First-principles data

r²SCAN predicts that the S-Sn pair (SGe–SnGe) in Ge (at the measured lattice, charge +2) has a q_Bader(Ge) averaged over 5 atoms 5.1 Å from the defect center of 0.01 e.